Computed values

Q: What does HSE06 ΔSCF on r²SCAN+rVV10 geometries give for an O atom (in ClH2NOV; bonded to V; accepting 2 H bonds from O) of the adsorbed product of the step O-VOCl2* + NH3 → O-VOCl(NH2)* + HCl (earlier: VOCl3 binds at O-H and loses Cl as HCl) on low-cristobalite SiO$_2$ (101) facet terminated by single silanols at 4.9/nm² (θ = 0.61 nm⁻²) (remark: its lab check passed, but had no case like this; the product may have lower forms)?
A: The O 1s core-level binding energy (CLBE, from the surface's pre-adsorption vacuum level, aligned to one measured peak) is 537.41 eV and the O 1s binding energy shift relative to the substrate peak is -0.54 eV.

Task: estimate the r²SCAN result for substitutional N on the O site plus added H near the a-SiO$_2$/a-InGaZnO$_4$ heterointerface (interface model 2) (depth in a-InGaZnO$_4$ = 6.4 Å, relative to interface 1) (remark: one site in one model; includes a wider rearrangement of the stack; an unsure charge correction; its depth differs with its charge; not checked against measurements).
Answer: binding energy of H relative to interstitial H at 5.0 Å into the amorphous InGaZnO$_4$, positive for bound, E$_F$ at the a-InGaZnO$_4$ VBM 0.04 eV

Task: estimate the CCSD(T)//ωB97X-D3(BJ) result for the gas-phase dissociation PCl2(OtBu) → PCl(OtBu) + Cl (remark: not checked against measurements).
Answer: bond cleavage energy at 0 K 3.43 eV

Q: What does r²SCAN on r²SCAN+rVV10 geometries give for a C atom (bonded to H and 2 O, and to O of the surface) of intact adsorbed HCOOH on clean m-HfO$_2$(001) (θ = 0.95 nm⁻²) (remark: the surface is metastable, as it has a lower form; at best metastable, as a reacted form is lower; a bond of the surface opens)?
A: The Bader charge on C in the ground state is 1.64 e, the Bader charge on core-ionised C, counting the hole's positive charge is 0.49 e and the Bader electron gain ΔN of the adsorbate in response to core ionization (overestimates the transferred charge) is 0.75.

Q: What does transition-state theory on PBEsol give for one adsorbed ruthenium atom at a step with a triangular microfacet (B type) on the (0001) surface of hafnium (remark: the same calculation in r2SCAN+rVV10 missed its lab check on barriers; the adatom is metastable, as it's lower once it enters or rearranges the surface)?
A: The single-path rate of terrace migration by hopping at 25 °C is 4.9e+07 s⁻¹, the single-path rate of terrace migration by hopping at 100 °C is 4.5e+08 s⁻¹, the single-path rate of terrace migration by hopping at 250 °C is 5.8e+09 s⁻¹ and the single-path rate of terrace migration by hopping at 400 °C is 2.4e+10 s⁻¹.

Q: What does r²SCAN with HSE06 band edges give for Sn on S's site in zinc-blende ZnS [F-43m] (with the pure elements as reservoirs) (remark: not checked against measurements)?
A: The defect formation energy E^f for a mid-gap Fermi level is 4.95 eV and the q minimizing the formation energy E$_f$(q) at E$_F$ = E$_g$/2 above the VBM is 0.00 e.

Q: What does LAK on r²SCAN geometries give for a Zn atom (bonded to 4 O; 2.80 Å from the defect) at an O vacancy holding one H (charge -1; as H on metal; the missing O was bonded to 1 In and 3 Zn; nearest metals Zn at 1.3 Å, In at 2.0 Å, Zn at 2.1 Å, Zn at 2.3 Å and Zn at 3.1 Å) in amorphous In-Zn oxide (In:Zn = 1:3) (remark: such values missed their lab check; a learned potential made the glass; it may ionize in a larger cell; metals trap two of the electrons, and in HSE06 such forms are almost never as stable as charge +1)?
A: The electric quadrupole interaction constant C_Q(⁶⁷Zn) is 31.3 MHz.

Q: What does rev-vdW-DF2 give for the reaction Ru(acac)2(CO)2* → Ru(acac)(CO)2* + acac* on Al-terminated RuAl(100) precovered with 1.9 CH3CH(CH2)CH3 per nm² (1.61 nm² cell, acac: acetylacetonate)?
A: The breaking Ru-O bond distance at the TS is 2.78 Å, the absolute value of the transition-state imaginary frequency, frozen slab is 63 1/cm, the q$_{ads}$(TS), net Bader charge is -3.47 e and the zero-point energy contribution to the forward activation barrier is -0.05 eV.

Q: What does RPBE ΔSCF on r²SCAN+rVV10 geometries give for a surface Al atom (bonded to 9 Al, and to O of the adsorbate; level with the adsorbate-free surface's top heavy atom; one of 2 alike) beside reacted Mo(CO)6 (split into C6MoO5 (on Al) and O (on Al)) on adsorbate-free Al(111) (θ = 0.91 nm⁻²) (remark: its lab check passed, but had no case like this; other products may be lower)?
A: The BE(Al 2p3/2) relative to the Fermi edge with single-line experimental calibration is 73.08 eV and the Al 2p3/2 binding energy shift relative to the substrate peak is 0.43 eV.

Q: What does GGA-PBEsol give for the band of the O-H stretch of hydrogen-bonded OH bonded to Si (the lower in wavenumber of 2 such; one mode per cell) at the reacting site after the step O-H* + Hf(NMe2)4 → O-Hf(NMe2)3* + HNMe2 on β-Si3N4(0001) with 6.0 OH and 6.0 NH per nm² (1.5 nm² cell) (remark: not checked against measurements; the product may have lower forms; rough, from few k-points)?
A: The in-plane IR intensity per cell (x + y) is 1600 km/mol.

Task: estimate the r²SCAN+rVV10 with spin–orbit coupling result for Sb on S's site in free-standing monolayer GaS (remark: such values missed their lab check).
Answer: ε(+/0) − E$_v$ -0.11 eV, E$_c$ − ε(+/0) 2.91 eV, ε(+1/0) vs. vacuum -6.60 eV, ε(0/-) − E$_v$ 1.01 eV, E$_c$ − ε(0/-) 1.80 eV and ε(0/-1) vs. vacuum -5.48 eV

Q: What does HSE06 on r²SCAN geometries give for an O atom (bonded to 3 Ga; 3.19 Å from the defect) at interstitial H (charge -1; as a hydroxyl; nearest metals Ga at 2.4 Å, Ga at 2.5 Å, Ga at 2.9 Å, Ga at 3.0 Å and Ga at 3.2 Å) in amorphous ternary oxide containing gallium and zinc in a mole ratio of 5 to 1 (remark: such values missed their lab check; a learned potential made the glass; metals trap two of the electrons; includes a lasting rearrangement of the glass; the sign means little, as η is near 1)?
A: The ¹⁷O quadrupolar coupling constant C_Q is 4.56 MHz.

Q: What does PBE0-D3(BJ)/SMD//B3LYP-D4 give for silicon–hydrogen bond cleavage by the OH⁻ ion in water for silicon modeled as a SiH(SiH$_3$)F-H cluster (extra explicit waters: 3, etchant: 1 M, mechanism: associative) (remark: this method missed its lab check)?
A: The ΔG(INT1, adduct) at 25 °C relative to separated reactants is -14.4 kJ/mol, the G(INT2) − G(separated reactants) at 25 °C (bond broken, new group on the center) is 15.5 kJ/mol and the relative free energy of the product complex (PC) at 25 °C, with the sum of the isolated reactants set to zero is -86.5 kJ/mol.

Task: estimate the G0W0@ωB97X-D3(BJ)//ωB97X-D3(BJ) result for gaseous Nb(OEt)2 (name: diethoxoniobium) (remark: not checked against measurements).
Answer: ionisation energy of occupied level 7, counted from the highest, degenerate levels grouped 13.6 eV, ionisation energy of occupied level 8, counted from the highest, degenerate levels grouped 14.1 eV, ionisation energy of occupied level 9, counted from the highest, degenerate levels grouped 14.5 eV, ionisation energy of occupied level 10, counted from the highest, degenerate levels grouped 15.3 eV, ionisation energy of occupied level 11, counted from the highest, degenerate levels grouped 16.0 eV and ionisation energy of occupied level 12, counted from the highest, degenerate levels grouped 16.3 eV

Q: What does harmonic transition-state theory on rev-vdW-DF2 give for the reaction Ni(iPr-amd)2* + H* → Ni(iPr-amd)* + HiPr-amd* on Al-terminated NiAl(100) (HiPr-amd: N,N'-diisopropylacetamidine, iPr-amd: N,N'-diisopropylacetamidinate) (remark: this method missed its lab check on barriers; the path may rise further; only an estimate, as no saddle converged)?
A: The log10(k$_{rev}$/s⁻¹) at 300 °C, per site at unit coverages is -29.6.

Q: What does r²SCAN+rVV10 give for the etch step (*C)2(*CH)CH + F2(g) → (*C)(*CH)CHF + *CF (F2 breaking the C-C back bond) on hydrogen-terminated diamond(100) (2×1), a single H on every dimer atom (1.01 nm² surface cell) (remark: not checked against measurements; other bonds change too)?
A: The E(product) − E(separated reactants) is 0.49 eV.